Computed values

Crystal & System & Functional & Remark & Result \\
\hline
amorphous In-Zn mixed oxide with a molar In-to-Zn ratio of 2:1 & In atom (bonded to 6 O; 3.80 Å from the defect) (the lower in coupling of 2 such) at an O vacancy holding one H (charge +1; as H on metal; the missing O was bonded to 3 In; nearest metals In at 2.0 Å, In at 2.3 Å, In at 3.4 Å, In at 3.6 Å and In at 3.8 Å) & LAK on r²SCAN geometries & such values missed their lab check, which had only other elements; a learned potential made the glass & quadrupole coupling C_Q of ¹¹⁵In -120 MHz \\
glassy In$_{2}$O$_{3}$ & In atom (bonded to 6 O; 3.63 Å from the defect) at an O vacancy with one H 2.5 Å away (charge -1; as H on metal; the missing O was bonded to 3 In; the metals nearest to the vacant site are In at 1.7 Å, In at 2.0 Å, In at 2.5 Å, In at 3.3 Å and In at 4.0 Å) & HSE06 on r²SCAN geometries & such values missed their lab check, which had only other elements; a learned potential made the glass; it may ionize in a larger cell; metals trap two of the electrons, and in HSE06 such forms are almost never as stable as charge +1 & quadrupole coupling C_Q of ¹¹⁵In -200 MHz \\
amorphous phase of In-Ga-Zn-O with 3:2:1 cation stoichiometry & In atom (bonded to 5 O; 3.36 Å from the defect) at interstitial H (charge -1; as a hydroxyl; nearest metals In at 2.6 Å, In at 2.6 Å, Ga at 2.7 Å, In at 2.7 Å and Ga at 3.0 Å) & r2SCAN meta-GGA & such values missed their lab check, which had only other elements; a learned potential made the glass; it may ionize in a larger cell; metals trap two of the electrons, and in HSE06 such forms are almost never as stable as charge +1 & quadrupole coupling C_Q of ¹¹⁵In 317 MHz; field-gradient asymmetry η 0.41 \\
amorphous In-Ga-Zn oxide (In:Ga:Zn = 2:3:1) & In atom (bonded to 5 O at 2.08 to 2.20 Å), defect-free, quenched sample 4 & r2SCAN meta-GGA & such values missed their lab check, which had only other elements; a learned potential made the glass & quadrupole coupling C_Q of ¹¹⁵In -187 MHz; field-gradient asymmetry η 0.76 \\
amorphous In-Zn oxide (In:Zn = 5:1) & In atom (bonded to 6 O at 2.02 to 2.62 Å), defect-free, quenched sample 3 & r2SCAN meta-GGA & such values missed their lab check, which had only other elements; a learned potential made the glass & quadrupole coupling C_Q of ¹¹⁵In -339 MHz; field-gradient asymmetry η 0.78 \\
amorphous In-Ga mixed oxide with a molar In-to-Ga ratio of 3:1 & In atom (bonded to 6 O at 2.15 to 2.26 Å), pristine, quenched model 5 & r2SCAN meta-GGA & such values missed their lab check, which had only other elements; a learned potential made the glass & quadrupole coupling C_Q of ¹¹⁵In 115 MHz; field-gradient asymmetry η 0.80 \\
amorphous In-Ga mixed oxide with a molar In-to-Ga ratio of 1:1 & In atom (bonded to 7 O at 2.08 to 2.38 Å), pristine, quenched model 8 & r2SCAN meta-GGA & such values missed their lab check, which had only other elements; a learned potential made the glass & quadrupole coupling C_Q of ¹¹⁵In -158 MHz; field-gradient asymmetry η 0.66 \\
amorphous phase of In-Ga-Zn-O with 2:1:3 cation stoichiometry & In atom (bonded to 6 O at 2.11 to 2.29 Å), pristine, quenched model 5 & r2SCAN meta-GGA & such values missed their lab check, which had only other elements; a learned potential made the glass & quadrupole coupling C_Q of ¹¹⁵In -171 MHz; field-gradient asymmetry η 0.77 \\